DFT results

rock-salt NbC | DFT-PBEsol | second-order elastic constant C44: 170.3 GPa | direction-averaged ω_p: 7.574 eV | direction-averaged ρλ: 7.095 10⁻¹⁶ Ω m² | ν_H: 0.229 | longitudinal acoustic velocity (polycrystalline average): 8.751 km/s | v_t (polycrystal): 5.189 km/s; vs measured: C44 = 150 GPa (rock salt, single crystal), Poisson's ratio = 0.22 (cubic, 293 K)
LiNi2Si in Fm-3m | DFT-PBEsol | second-order elastic constant C44: 126.1 GPa | ν_H: 0.318